Simulation summary

We ran r²SCAN on K₃Mn(CO₃)As (#4) and found that its largest atomic moment is 4.10 μB, its magnetisation is 0.00 T and its lead of parallel spins over the best other order is -369 meV per magnetic atom. We ran r²SCAN on MnTc₂O₈ (#15) and found that its volume is 15 Å³ per atom.